## beta-YbLaS3
r²SCAN results
La 5d orbital occupancy per atom: 1.7
La 4f orbital occupancy per atom: 0.2
EF-referenced center of mass of the occupied La 4f partial DOS: -1.43 eV
Yb 5d orbital occupancy per atom: 2.0
Yb 4f orbital occupancy per atom: 13.3
EF-referenced center of mass of the occupied Yb 4f partial DOS: -1.60 eV

## ScBiSe3 (P2_1/m)
r2SCAN+rVV10 shifted to the HSE06 gap results
theoretical E_onset − Eg: 0.48 eV
direct absorption edge (α = 10 μm⁻¹): 2.56 eV
α_dir(589 nm): 1.8 per μm
ideal solar cell efficiency for a 0.5 μm thick absorber with direct absorption only: 16.0 %